Simulation summary

| Formula | Case | Functional | Mean distance from Si to 4 O neighbours (for the defect's Si) [Å] | Net spin moment [μB] |
|---|---|---|---|---|
| bixbyite Y2O3 | complex of an O vacancy defect and Si on the Y site, charge state +2, C1 symmetry | r²SCAN | 1.685 | 1 |